First-principles data

- clean Mo(110) surface, reaction EtSH → C2H5S* + H* (by C-H scission; EtSH = ethanethiol), 1.12 nm² of surface per supercell: rev-vdW-DF2//r²SCAN+rVV10 (remark: not checked against measurements) reaction energy (from the separated reactants to the adsorbed products) -1.96 eV
- CH3C(O)2CHC(CH3)O(ads) → CH3C(O)2CHC(CH2)O(ads) + H(ads) on the Rh(211) surface: optB88-vdW//rev-vdW-DF2 (remark: not checked against measurements) reaction energy (each species adsorbed separately) -0.42 eV